First-principles data

Ti3C2O2 in R-3m
functional: r2SCAN
energy of formation: -1.9 eV/atom